Within SCAN+rVV10, trigonal V2ZrS4Se2 [P-3m1] ((0001) plane strained biaxially by -0.75%) is found to have a volume of 20 Å3/atom. Within r²SCAN+SOC, tetragonal ordered Hf0.5Zr0.5Cu [P4mm] is found to have a volume of 17 Å3/atom. monoclinic ZnMgCd4Se5Te [Cm] was studied in PET-OMat-S (machine-learned potential), where its volume equals 29 Å3/atom. trigonal Y2CN2O2 [P-3m1] was studied in PET-MAD-S 1.6 (machine-learned potential), where its volume equals 14 Å3/atom.